Calculated properties

Ca6 Ga1 N5(10-12) [P63/mcm], Ca-terminated, with N, Ca and CaN beneath by r2SCAN meta-GGA → E_surf 0.83 J m-2